With LAK on r2SCAN geometries, we obtain for a Ga atom (bonded to 4 O; 3.22 Å from the defect) at interstitial H (charge -1; as H on metal; nearest metals Ga at 1.7 Å, Zn at 1.7 Å, Zn at 2.8 Å, Ga at 3.1 Å and Zn at 3.2 Å) in amorphous form of InGaZnO₄ (remark: such values missed their lab check; a learned potential made the glass; usually not the lowest form at this charge) a C_Q(⁷¹Ga) of 12.8 MHz.